First-principles data

Task: estimate the PBEsol + Kubo-Greenwood result for tantalum atoms randomly occupying copper lattice sites in copper (Cu) (Fm$\bar{3}$m, cubic) (5.8 defects per 100 lattice sites, static lattice, directionally averaged).
Answer: residual resistivity 85.0 μΩ cm and residual resistivity per defect concentration 15 μΩ cm per % of sites

Q: What does PBEsol + Kubo-Greenwood give for zinc atoms randomly occupying tungsten lattice sites in tungsten (W) (Im$\bar{3}$m, cubic) (3.0 defects per 100 lattice sites, static lattice, directionally averaged) (remark: spin-orbit coupling, which is left out, would probably raise it)?
A: The residual resistivity is 24.3 μΩ cm and the residual resistivity per defect concentration is 8.1 μΩ cm per % of sites.